Computed values

Formula, Case, Method, Remark, Bond dissociation energy at 0 K [eV]
gas-phase dissociation Pt(C2Me2)(CO)2 → Pt(CO)2 + MeC≡CMe, C2Me2: 2-butyne, B2GP-PLYP-D3(BJ)//ωB97X-D3(BJ), not checked against measurements, 1.31
the gas-phase dissociation Cr(CO)5(CNMe) → Cr(CO)5 + CNMe, CNMe: methyl isocyanide, PBE0-D3(BJ)//ωB97X-D3(BJ), not checked against measurements, 2.04
gas-phase dissociation MgCp(SiMe3) → MgCp + SiMe3, -, ωB97M-V//ωB97X-D3(BJ), not checked against measurements, 2.59
the gas-phase dissociation W(CO)4(py) → W(CO)4 + pyridine, py: pyridine, PBE0-D3(BJ)//ωB97X-D3(BJ), not checked against measurements, 1.78
the gas-phase dissociation MoF5(NiPr2) → MoF4(NiPr2) + F, -, PBE0-D3(BJ)//ωB97X-D3(BJ), not checked against measurements, 3.22
gas-phase dissociation Y(allyl)3 → Y(allyl)2 + allyl, -, ωB97M-V//ωB97X-D3(BJ), not checked against measurements, 3.24
gas-phase dissociation Co(MeCp)H → CoH + MeCp, -, CCSD(T)//ωB97X-D3(BJ), not checked against measurements; spin-contaminated, 3.62
gas-phase dissociation BMe2(acac) → BMe(acac) + CH3, acac: acetylacetonato, ωB97M-V//ωB97X-D3(BJ), not checked against measurements, 2.31